Computed values

[r2SCAN+rVV10//rev-vdW-DF2] N₂H₄* → NH₂NH* + H* on Ru(0001) with 1.3 chd per nm², 1.59 nm² cell, chd: 1,3-cyclohexadiene (remark: not checked against measurements; the search may have missed a lower arrangement of the layer): reaction energy (each species adsorbed separately) = -0.92 eV
[ωB97X-D3(BJ)] saddle point for the gas-phase WH₂(CH₃)₄ + SiH₄ → WH₃(CH₃)₃ + SiH₃CH₃ ligand-exchange reaction, singlet path: W-C distance (breaking bond) = 2.50 Å, W-C Mayer bond order (breaking bond) = 0.33, Si-H distance (breaking bond) = 1.87 Å, Si-H Mayer bond order (breaking bond) = 0.20, W-H distance (forming bond) = 1.70 Å, W-H Mayer bond order (forming bond) = 0.70
[HSE06] interstitial Si near the interface of Si4O5N2 on Si(001), 0.3 Å into the amorphous Si4O5N2 from interface 1, bonded to 1 N + 3 Si at charge +2, bonded to 1 O + 2 Si at charge -2 (remark: one site in one model; one charge is only metastable; includes a wider rearrangement of the stack; the defect moves or rebonds away from this site; this method missed its lab check; includes rebonding): mass-weighted displacement ΔQ between the charge states (0/-2) = 14.8 amu^½ Å
[LC-ωPBE-D3(BJ)/SMD//B3LYP-D4] the aqueous cleavage of the Si-O bond of Si(OH)3-OH by F⁻, 2 further explicit waters, etchant at 1 mol/L, associative path (remark: this method missed its lab check): Gibbs energy of the reactant complex relative to the separated reactants (25 °C) = 2.3 kJ/mol, Gibbs energy of the first transition state relative to the separated reactants (Si-F forms, 25 °C) = 27.5 kJ/mol, Gibbs energy of the intermediate relative to the separated reactants (adduct, 25 °C) = 20.1 kJ/mol, Gibbs energy of the second transition state relative to the separated reactants (Si-O breaks and H transfer, 25 °C) = 71.7 kJ/mol, Gibbs energy of the product complex relative to the separated reactants (25 °C) = 19.3 kJ/mol
[harmonic transition-state theory on RPBE//rev-vdW-DF2] reaction CH₃CH(CH₃)CH₃* → CH₃CH(CH₂)CH₃* + H* on Al-terminated D023-ZrAl₃(110) (remark: the reactant is unbound in this method, so this means little): log10 of the forward rate constant in s⁻¹ (200 °C) = -3.1, log10 of the forward rate constant in s⁻¹ (300 °C) = -0.5, log10 of the forward rate constant in s⁻¹ (400 °C) = 1.3
[r2SCAN+rVV10] zero-bias junction of FE Hf₀.₅Zr₀.₅O₂(001) (Pca2_1) with Ti-terminated TiN(111) on both sides, 8 cation planes thick, ordered alloy, rock-salt TiN strained to fit the film, abrupt single-domain model, polarization counted from cubic fluorite, with 1/2 O added and 1/2 H added for each outermost cation at its top interface, polarized toward the top interface, at the interface that the polarization points toward (remark: not checked against measurements; the film reconstructed here): areal density of contacts from the film's O to the electrode's Ti = 34.1 per nm², shortest length of contacts from the film's O to the electrode's Ti = 2.07 Å, mean length of contacts from the film's O to the electrode's Ti = 2.17 Å, areal density of contacts from the film's H to the electrode's Ti = 1.3 per nm², shortest length of contacts from the film's H to the electrode's Ti = 2.12 Å, mean length of contacts from the film's H to the electrode's Ti = 2.12 Å
[HISS] O_i near the a-ZrO₂/a-SiO₂ interface, 0.6 Å into the amorphous ZrO2 from interface 1, bonded to 2 O at charge +2, bonded to 2 Si + 1 Zr at charge -2, Fermi level at the VBM of amorphous ZrO2, against O2 molecules (remark: one site in one model; includes a wider rearrangement of the stack; the defect moves or rebonds away from this site; not converged with the cell's size; an unsure charge correction; its depth differs with its charge; not checked against measurements): formation energy (charge -2) = 5.15 eV
[RPBE//rev-vdW-DF2] Cp adsorbed on Al-terminated Ni2Al3(10-11) (remark: the same calculation in rev-vdW-DF2 missed its lab check): formation energy (against CH4(g) and H2(g)) = 5.74 eV
[HSE06] rutile SnO2 (P42/mnm), Be on Sn's site, charge -2, Be relaxed off the site: distance from Be to O (the 6th nearest O among the neighbors of Be and of its starting site) = 2.68 Å, stretching force constant between Be and O (the 6th nearest O among the neighbors of Be and of its starting site) = -1.6 eV/Å²
[r2SCAN+rVV10] bare cubic TaN(100), distorted, N atom (bonded to 2 C and Zr, and to Ta of the surface; N-C 1.47 Å, N-Zr 2.40 Å, N-surface Ta 2.31 Å; one of 2 alike) of intact adsorbed ZrCp(NMe2)3, coverage 0.65 per nm² (remark: the thin slab distorts; the surface is metastable, as it has a lower form): height above the adsorbate-free surface's top heavy atom = 1.8 Å
[PBEsol on rescaled r2SCAN geometries] MoN (Pnma, No. 62), one B atom captured by the N monovacancy, B next to 6 Mo (remark: not checked against measurements): binding energy of interstitial B to the vacancy (positive if they attract, without zero-point energy) = 4.41 eV, binding energy of interstitial B to the vacancy (positive if they attract, with zero-point energy from r2SCAN) = 4.40 eV
[rev-vdW-DF2 on r2SCAN+rVV10 geometries] atomic fluorine (one atom) on free-standing perfect graphene, where it lands (remark: the spin state depends on the k-mesh): net spin moment = 0.00 μB
[HSE06] substrate-free 1L 2H-WS₂ with one Ga adatom (remark: a carrier spreads over the cell; such sites, shapes and spins missed their lab check): net spin moment (charge 0) = 1 μB, distance from the Ga atom to its nearest neighbour, S (charge 0) = 2.71 Å, height of the Ga atom above the sheet's outer atomic plane (charge 0) = 1.96 Å, Bader charge of the Ga atom (charge 0) = 0.71 e
[r2SCAN on r2SCAN+rVV10 geometries] hydroxylated wurtzite ZnO(0001), with 5.6 bridging OH per nm², surface O atom (bonded to Zn, and to Sn of the adsorbate; 0.6 Å above the adsorbate-free surface's top heavy atom) beside the adsorbed product of the step O-H* + SnI4 → O-SnI3* + HI, coverage 0.92 per nm² (remark: the slab has an unscreened polarization field; the product may have lower forms): Bader charge of O (ground state) = -1.16 e, Bader charge of O (with the core hole, counting its charge) = -0.75 e
[r2SCAN] amorphous indium zinc oxide with an atomic In:Zn ratio of 5:1, Zn atom (bonded to 5 O; to 4 O without the defect; 2.65 Å from the defect) at an O vacancy holding one H (charge +1; as H on metal; the missing O was bonded to 2 In and 1 Zn; nearest metals Zn at 1.9 Å, In at 2.2 Å, In at 2.6 Å, Zn at 2.7 Å and In at 3.3 Å) (remark: not checked against measurements; a learned potential made the glass; includes a lasting rearrangement of the glass; without the cell's charged background, about 0.2 eV higher per unit of positive charge; with the core hole its sign may differ): initial-state Zn 1s binding-energy shift (relative to its element's mean in the defect-free film) = -0.12 eV, initial-state Zn 1s binding-energy shift (relative to the same atom without the defect) = -0.01 eV
[TASK on r2SCAN geometries] P6_3mc ZnO with a substitutional Sc_Zn concentration of 5.9×10²⁰ cm⁻³ (1.39% of Zn sites), periodic array of neutral dopants, at the undoped r2SCAN lattice, no spin-orbit coupling (remark: the same calculation in HSE06 missed its lab check): calculated change in the band gap on doping (between the host-like band edges) = 0.012 eV
[PBEsol] Se diffusion along the Σ5 (210)[001] symmetric tilt grain boundary in fcc Ag (remark: the same calculation in r2SCAN missed its lab check; may depend on the cell's width): activation energy in the easiest direction minus the bulk's = -0.61 eV, activation energy in the easiest direction minus the bulk's, plus the segregation energy = -1.08 eV
[ωB97M-V//r2SCAN+rVV10] fluorinated (1̄11)-oriented slab of monoclinic ZrO₂ with 18.0 × 10¹⁴ fluorine atoms per cm², ligand transfer F* + SiCl3(CH3) → Cl* + SiFCl2(CH3), which hands Cl to a top Zr atom (originally bonded to 5 F and 3 O), 1.33 nm² cell (remark: r2SCAN+rVV10 missed its lab check on barriers; a higher saddle may lie on the way; the starting site has a lower form; the surface is metastable, as it has a lower form): activation barrier (from the adsorbed state) = 0.76 eV, transition-state energy (relative to the separated reactants) = 0.19 eV, reverse barrier (from the adsorbed products) = 0.56 eV, overall barrier (largest rise from any state to a later one, desorption included) = 0.76 eV
[PBEsol ΔSCF on r2SCAN+rVV10 geometries] HfO₂(1̄11) (monoclinic, hydroxylated, 2.3 terminal OH + 2.3 bridging OH + 2.3 H₂O per nm²), C atom (in C6H18N3Zr; bonded to 3 H and N; one of 6 alike) of the adsorbed product of the step O-H* + Zr(NMe2)4 → O-Zr(NMe2)3* + HNMe2, coverage 0.76 per nm² (remark: its lab check passed, but had no case like this; the product may have lower forms): core-level C 1s binding energy (from the vacuum level of the adsorbate-free surface, calibrated to one measured line) = 290.43 eV
[r2SCAN+rVV10] Ir(111) with no preadsorbed species, band of the C-H stretch of CH bonded to two C and Ir (the higher in wavenumber of 2 such; 4 modes per cell) at the reacting site before the step C5H5* + H* → CpH (earlier: CpH dissociates at a bond to H), 1.0 nm² cell (remark: not checked against measurements): infrared intensity (per cell, field normal to the surface) = 0.9 km/mol
[r2SCAN] V2N (P-31m), Si on V's site, rich limits set by the pure elements or spontaneous vacancies, ignoring other compounds (remark: not checked against measurements): solution energy (V-rich, Si from bulk Si) = 2.73 eV, solution energy (N-rich, Si from bulk Si) = 1.09 eV
[r2SCAN] NbC (Fm3̄m, No. 225), substitutional Re impurity at the Nb site (ReNb) (remark: not checked against measurements): solution energy (against bulk Re and bulk Nb) = 2.78 eV
[r2SCAN+rVV10] BPSG dielectric containing three boron and two phosphorus atoms per 14 silicon atoms (represented by Si₂₈B₆P₄O₇₅), reaction B-O + HBr → B-Br + H-O of one molecule with one B-O bond, at one 1.38 Å bond picked as typical, with the attacked B bonded to 3 O, and the leaving O to 1 B and 1 P at an angle of 142° to the bond (remark: the glass is a bond-switching model): zero-point correction to the energy of the molecule beside the bond before it reacts (relative to the free gas and the empty glass) = 0.04 eV, zero-point correction to the reaction energy (from the free gas and the empty glass) = 0.14 eV
[r2SCAN] amorphous indium gallium oxide with an atomic In:Ga ratio of 1:2, H atom (neighbours In at 1.72 Å (which has 3 O), In at 2.25 Å (5 O); nearest O at 2.40 and 2.46 Å) at interstitial H (charge -1; as H on metal; nearest metals In at 1.7 Å, In at 2.3 Å, Ga at 3.0 Å, In at 3.1 Å and Ga at 3.1 Å) (remark: such values missed their lab check, which had only other elements; a learned potential made the glass; usually not the lowest form at this charge): quadrupole coupling C_Q of ²H = 0.061 MHz, field-gradient asymmetry η = 0.27